{"formula": "ordered BaIn0.75Ga0.25", "sg": "Pmm2", "xc": "r2SCAN", "Ba 5p PDOS per atom integrated over occupied states": 6.0, "centroid of the occupied Ba 5p PDOS (EF = 0) [eV]": -14.20, "In 5s PDOS per atom integrated over occupied states": 1.5, "centroid of the occupied In 5s PDOS (EF = 0) [eV]": -5.05, "In 5p PDOS per atom integrated over occupied states": 2.8, "centroid of the occupied In 5p PDOS (EF = 0) [eV]": -1.28}